Calculated properties

According to HSE06, Ag2Bi3NaS8Zr (C2/m) has a density of 5.649 g/cm³, a mean distance to the nearest neighbour of 2.701 Å, a lattice constant a of 13.88 Å, a lattice constant b of 7.923 Å, a lattice constant c of 7.947 Å and a β of the conventional cell of 125.3 °.
According to PBEsol, TaNi2 (Fmmm) has a density of 12.93 g/cm³, a mean distance to the nearest neighbour of 2.569 Å and a mean distance from Ni to its 12 nearest neighbours of 2.669 Å.
At the r2SCAN level, Ba2Cu2Cr2Te5S (Pm) shows a density of 5.922 g/cm³, a mean distance to the nearest neighbour of 2.714 Å, a lattice constant a of 7.995 Å, a lattice constant b of 4.151 Å, a lattice constant c of 10.52 Å and a β of the conventional cell of 109.3 °.
At the r2SCAN level, GaGe3Ta4V4 (P2/m) shows a density of 11.20 g/cm³, a mean distance to the nearest neighbour of 2.641 Å, a lattice constant a of 5.119 Å, a lattice constant b of 4.967 Å, a lattice constant c of 7.089 Å and a β of the conventional cell of 90.41 °.
According to PBEsol, CsH5KN (Cm) has a density of 2.295 g/cm³, a mean distance to the nearest neighbour of 1.692 Å, a lattice constant a of 9.576 Å, a lattice constant b of 4.117 Å, a lattice constant c of 7.312 Å and a β of the conventional cell of 106.5 °.
At the HSE06 level, LaScAs2Te2 (Pmn21) shows a density of 6.456 g/cm³, a mean distance to the nearest neighbour of 2.850 Å, a lattice constant a of 4.028 Å, a lattice constant b of 7.611 Å, a lattice constant c of 9.882 Å and a mean distance from Sc to its 9 nearest neighbours of 3.026 Å.
At the r2SCAN level, Co3MnNiPt4 (Imm2) shows a density of 14.79 g/cm³, a mean distance to the nearest neighbour of 2.538 Å, a lattice constant a of 3.689 Å, a lattice constant b of 8.046 Å, a lattice constant c of 8.100 Å and a mean distance from Ni to its 12 nearest neighbours of 2.624 Å.
According to PBEsol, TiSi2O6 (Cc) has a density of 2.332 g/cm³, a mean distance to the nearest neighbour of 1.646 Å, a lattice constant a of 14.48 Å, a lattice constant b of 5.458 Å, a lattice constant c of 9.142 Å and a β of the conventional cell of 127.9 °.
At the r2SCAN level, Ge3Ni2Pd2Ru4Si5 (Cm) shows a density of 8.150 g/cm³, a mean distance to the nearest neighbour of 2.400 Å, a lattice constant a of 11.19 Å, a lattice constant b of 6.233 Å, a lattice constant c of 8.474 Å and a β of the conventional cell of 131.1 °.
According to r2SCAN, Ca2Pd2Sn3Ge (Cm) has a density of 6.727 g/cm³, a mean distance to the nearest neighbour of 2.802 Å, a lattice constant a of 11.07 Å, a lattice constant b of 4.422 Å, a lattice constant c of 7.280 Å and a β of the conventional cell of 91.68 °.
According to HSE06, Al5InRb4 (Imm2) has a density of 2.937 g/cm³, a mean distance to the nearest neighbour of 3.057 Å, a lattice constant a of 6.413 Å, a lattice constant b of 15.96 Å, a lattice constant c of 6.538 Å and a mean distance from In to its 4 nearest neighbours of 2.785 Å.
According to r2SCAN, In5Ga3 (Fmmm) has a density of 6.992 g/cm³, a mean distance to the nearest neighbour of 3.084 Å, a lattice constant a of 8.712 Å, a lattice constant b of 8.732 Å, a lattice constant c of 9.781 Å and a mean distance from In to its 12 nearest neighbours of 3.212 Å.
At the HSE06 level, Mg3ZnBi2Sb2N8 (P1) shows a density of 6.373 g/cm³, a mean distance to the nearest neighbour of 2.044 Å, a lattice constant a of 5.436 Å, a lattice constant b of 5.776 Å, a lattice constant c of 7.567 Å and a mean distance from Mg to its 4 nearest neighbours of 2.130 Å.
According to r2SCAN, Nb2Si (I4/mcm) has a density of 7.278 g/cm³, a mean distance to the nearest neighbour of 2.613 Å, a lattice constant a of 6.181 Å, a lattice constant c of 5.110 Å and a mean distance from Nb to its 15 nearest neighbours of 3.032 Å.
At the r2SCAN level, Br4Cl4Li3Mn2Na (Pm) shows a density of 3.189 g/cm³, a mean distance to the nearest neighbour of 2.609 Å, a lattice constant a of 7.730 Å, a lattice constant b of 3.810 Å, a lattice constant c of 10.88 Å and a β of the conventional cell of 92.39 °.
At the r2SCAN level, Co3Nb4 (P6/mmm) shows a density of 9.028 g/cm³, a mean distance to the nearest neighbour of 2.541 Å, a lattice constant a of 4.890 Å, a lattice constant c of 4.872 Å and a mean distance from Nb to its 14 nearest neighbours of 2.874 Å.